Formula & Space group & Functional & Remark & ΔE (vs. Pbca phase) [meV atom⁻¹] \\
\hline
hexagonal WO3 & P6/mmm & DFT (PBEsol) & doubtful: it includes the strain energy of another functional's geometry & 32.98 \\
PdSe2 & P63/mmc & PET-OMat-S (machine-learned potential) & doubtful: it includes the strain energy of another functional's geometry & 248.0 \\